First-principles data

We ran HSE06 on a neutral Ba vacancy (6-fold site) in Ba4N2HBr (space group R-3m) (32-atom cell) and found that its calculated width of the largest electronic gap close to EF is 0.911 eV, its calculated E_LUMO − E_HOMO is 0.427 eV, its total spin magnetic moment of the cell is 2 μ_B and its max. atomic spin moment ms is 0.655 μ_B.